PBE+D3(BJ) gives Se₃Cl₂ (space group P2₁/c) (uniaxial strain ∥ [100]: +2.4%) a volume of 26.2 Å³/atom.

PW91 predicts that W₂CoAl₅ (space group P4/mmm) (uniaxial strain ∥ [100]: +1.5%) has a volume of 14.8 Å³/atom.

HSE06@PBE gives BeS₂ (space group Cccm) a theoretical band gap of 2.06 eV.

vdW-DF-cx predicts that an ultrathin sheet of HfMoSe₄ (keeping the VMoSe₄ lattice) has a work function of 5.55 eV.

PET-OMAD-S (machine-learned potential) gives Zr2AlC MAX phase (space group P63/mmc) a volume of 16.9 Å³/atom.

TPSS gives ScInAl₂O₆ (space group P3̄m1) a hole mass (harmonic mean over directions) of 1.562 m_e.

GGA-PBEsol predicts that NaNbO₃ (space group R3m) ([11̄00], [112̄0] shear strain component = +6.75%) (remark: doubtful: the cells may differ in a second way, such as a distortion that only some of them made, so their differences needn't come from the stated change) has a hole mass (harmonic mean over directions) of 1.579 m_e, an energy relative to the unstrained cell of 8.284 meV/atom and a shear stress of 3.706 GPa.

GGA-PBE predicts that BaTe2 (space group I4/mcm) (-1% biaxial strain in the (001) plane) has a lowest optical phonon at the zone centre (negative if imaginary) of -30.13 cm⁻¹.